UppASD on a fit to orders in HSE06 predicts that CaMn2As2 (space group I4/mmm) (couplings: orders-hse06, transition: Néel, kelvin: 300) has a frequency of the highest magnons at 300 K of 33.0 THz, a width of the highest magnons' line at 300 K of 1.8 THz and a Néel temperature that the spin dynamics takes of 851 K.